Calculated properties

When NaKCs2OI2 (Immm) (+1.2% biaxial strain in the (001) plane) is calculated with GGA-PBEsol, the theoretical E_g (direct) is 1.575 eV. We ran HSE on AuK4RbP2 (R-3m) and found that its theoretical E_g (direct) is 2.030 eV. When reidite (ZrSiO4) (I4_1/a) (+2.4% biaxial strain in the (001) plane) is calculated with DD-PBE0, the theoretical E_g (direct) is 6.484 eV. We ran TASK on K2NiF4-type TiSr2O4 (+1.2% shear strain between [110] and [001]) and found that its theoretical E_g (direct) is 2.984 eV. We ran vdW-DF-cx on ordered Sn0.5Ge0.5Te (Cm) and found that its theoretical E_g (direct) is 0.403 eV. When Pb2RbCsSTe2 (Cm) (+5.4% shear strain between [001] and [010]) is calculated with rMS-RPBEl, the theoretical E_g (direct) is 1.401 eV. We ran HSE on Al2GaBAs4 (P3m1) and found that its theoretical E_g (direct) is 0.709 eV. When Li2O (Fm-3m) is calculated with PBEsol0, the theoretical E_g (direct) is 7.990 eV.